Calculated properties

InAlGa2N3As (space group Pm)
functional: HSE06
density of states within about 0.2 eV of the Fermi level: 0.045 states/eV per atom

ZrPdAuSn (space group F-43m), on the lattice of ZrPdCuSn
functional: HSE12s
density of states within about 0.2 eV of the Fermi level: 0.277 states/eV per atom